First-principles data

When La2YLuO6 [P3m1] is calculated with PBE, the lowest zone-centre optic mode frequency (negative when imaginary) is 57.74 cm⁻¹.